First-principles data

[GGA-PBEsol] vanadium silicide V3Si (space group Pm-3n, No. 223), vacancies created by randomly removing Si atoms, 25% of Si sites, equivalent to 6.2 per 100 total lattice sites (remark: many defects may have changed form on relaxing): typical Si–Si NN distance = 3.92 Å, typical interatomic distance from silicon to the closest vanadium atom = 2.53 Å, typical V–V NN distance = 2.30 Å